r²SCAN on HSE06 geometries run on diamond cubic Si, F_i-Se_Si associate, charge 0, spin 1/2, about Cs symmetry, nucleus: Si with 3 Si at 2.34 to 2.35 Å and 1 Se at 2.42 Å, with the most spin, mean of 2 alike (remark: probably depends on the cell's size; sensitive to the k-mesh; the isotropic part lacks core polarization) finished: isotropic ²⁹Si hyperfine coupling a = -11.1 MHz, axial ²⁹Si hyperfine coupling b (A∥ = a + 2b) = -6.94 MHz